DFT results

Q: What does HSE06 on r2SCAN+rVV10 geometries give for rock salt AlN with Ga on 4.17% of the cation sites and Gd on 4.17% of the cation sites (stress-free, one quasi-random Al44Ga2Gd2N48 cell) (remark: not checked against measurements; 4f levels left out)?
A: The highest filled level relative to the wurtzite phase's (aligned at the anions) is 0.80 eV and the lowest empty level relative to the wurtzite phase's (aligned at the anions) is 0.56 eV.